DFT results

## a-InGaO (In:Ga = 1:5), Ga atom (bonded to 4 O at 1.84 to 1.87 Å), defect-free, melt-quenched sample 2
HSE06 on r2SCAN geometries results
remark: such values missed their lab check; a learned potential made the glass
⁷¹Ga C_Q: -6.1 MHz

## one platinum atom on an unsupported, defect-free monolayer of 1T-PtSe2
rev-vdW-DF2 on r2SCAN+rVV10 geometries results
remark: not checked against measurements
through-plane migration barrier across the sheet from the landing site: 1.46 eV

## tetragonal Cu-Al compound CuAl2(112) surface in I4/mcm, #140, outer planes as cut: Al/Al2Cu2/Al/Al at depths of 0.0/0.7/1.3/2.1 Å, axes: 6.0 × 6.0 × 4.9 Å
optB88-vdW//rev-vdW-DF2 results
remark: not checked against measurements
specific surface energy: 1.17 J/m²

## amorphous SiO2 between TaN(001) electrodes with 4.0 more O per nm², Ta atom (bonded to 6 N at 2.13 to 2.35 Å; 1.9 Å into the electrode from the electrode's outer plane) in a stack
r2SCAN ΔSCF results
remark: atoms' shifts narrowly missed their lab check; one small model of the interface
Ta 4f core-level shift relative to the free TaF5 molecule (solid BE from EF, molecular BE from E_vac): -12.09 eV
EB(Ta 4f) − mean EB(Ta 4f, electrode interior): -0.28 eV

## bare (110)-oriented surface of rutile-structured TiO2, Mo atom (in ClMoO2; bonded to 2 O and Cl, and to 3 O of the surface) of the adsorbed product of the step MoO2Cl2 → MoO2Cl* + Cl*, areal coverage of 0.87 per square nanometer
r2SCAN+rVV10 results
remark: the product may have lower forms
minimum bond distance r_min(Mo–O): 1.67 Å
longest Mo–O bond length: 1.82 Å
internuclear distance of the molybdenum-chlorine bond: 2.43 Å
shortest adsorbate–surface Mo–O distance: 1.90 Å
longest Mo–O(surf) bond length: 2.36 Å
z − z(top heavy atom of the adsorbate-free surface): 0.9 Å

## 4H-SiC in P63mc, interstitial C next to interstitial H, 4H polytype, charge -1, on the C site with 4 Si at 1.88 to 1.90 Å, atom: C with 1 H at 1.09 Å, 1 C at 1.47 Å and 2 Si at 1.72 to 1.84 Å, part of the defect
HSE06 ΔSCF on r2SCAN geometries results
remark: such values missed their lab check; it made C-H's shift too negative
C 1s XPS chemical shift vs. the mean of all carbon sites in the defect-free crystal: -1.16 eV

## gaseous Ni(CO)2(OH2)⁺, doublet, cation of: aquadicarbonylnickel
ωB97X-D3(BJ) results
shortest Ni–C bond length (central atom to ligand): 1.920 Å
largest Ni–C separation between centre and ligand: 1.933 Å
centre-to-ligand Ni–O distance: 1.991 Å
∠C–Ni–C: 102 °
smallest angle subtended at nickel by its carbon and oxygen neighbours: 117 °
∠(C–Ni–O)_max: 141 °

## amorphous In-Ga-Zn-O (In:Ga:Zn = 2:1:3), In atom (neighbours O at 2.06, 2.06, 2.12, 2.19 and 2.34 Å; nearest metal Ga at 2.93 Å; 2.27 Å from the defect) at an O vacancy (charge +1; the missing O was bonded to 2 In, 1 Ga and 1 Zn; nearest metals Ga at 1.8 Å, In at 2.3 Å, In at 2.4 Å, Zn at 2.5 Å and Ga at 3.2 Å)
HSE06 on r2SCAN geometries results
remark: not checked against measurements; a learned potential made the glass; it may ionize in a larger cell; this method's Ga and In couplings were 30 to 70% too small in two measured radicals; the isotropic part lacks core polarization; this form is never the stable one in HSE06
A_iso(¹¹⁵In): 401 MHz
smallest-magnitude principal value of the ¹¹⁵In hyperfine tensor: 386 MHz
principal value of A(¹¹⁵In) with the second-largest magnitude: 387 MHz
¹¹⁵In hyperfine coupling tensor principal component (largest in magnitude): 431 MHz

## Ni2SbTe2 in P63/mmc, r2SCAN structure
r2SCAN + Boltzmann transport with a constant relaxation time results
remark: this method missed its lab check on Hall coefficients for a constant mean free path; without dispersion, so weakly bound layers or chains may lie too far apart; a component's sign depends on the scattering that is assumed; so anisotropic that a polycrystal's value can lie far from the mean
ordinary RH at 295 K (H ∥ a, low-field limit, negative if electron-like): 4.48 ×10⁻¹⁰ m³/C
initial slope dρ_H/dB of the ordinary Hall resistivity at 295 K for B ∥ c (negative if electron-like): 7.09 ×10⁻¹⁰ m³/C
directional mean of the ordinary Hall coefficient for ωcτ ≪ 1 at 295 K (RH < 0 for electrons): 5.35 ×10⁻¹⁰ m³/C

## elementary step HCHO* → HCO* + H* at the Al/Sc-terminated (111) surface of Al3Sc
harmonic transition-state theory on RPBE//rev-vdW-DF2 results
log10 of the rate constant of the forward reaction in s⁻¹ at 200 °C: 4.0
log10 of the rate constant of the forward reaction in s⁻¹ at 300 °C: 5.6
log10 of the rate constant of the forward reaction in s⁻¹ at 400 °C: 6.7
log10 of the reverse reaction rate per site in s⁻¹ at unit coverages and 300 °C: 8.5
log10 of the probability of reaction per surface impingement from the gas at 300 °C: -0.2

## the reaction Si2H6* → SiH3SiH2* + H* on Ni-terminated δ-Ni2Si(100) (axes b < a < c)
optB88-vdW//rev-vdW-DF2 results
remark: not checked against measurements; a bond is so stretched that an adsorbate may be little more than its pieces
ΔrE for separately adsorbed species: -0.10 eV

## P-doped amorphous SiO2 (PSG) with eight Si atoms for every P atom (simulation cell Si32P4O74), reaction P-O + HCl → P-Cl + H-O of one molecule with one P-O bond, prior to reaction, with the molecule alongside one representative 1.56 Å bond between the attacked P, bound to 4 O, and the leaving O, bridging 1 P and 1 Si at 144°
r2SCAN+rVV10 results
remark: the glass is a bond-switching model
Bader atomic charge Q of the attacked phosphorus centre: 3.79 e
Bader charge of the leaving oxygen: -1.60 e
AIM charge on the chlorine atom from the reactant molecule: -0.39 e
net atomic charge of the transferred H from Bader analysis: 0.39 e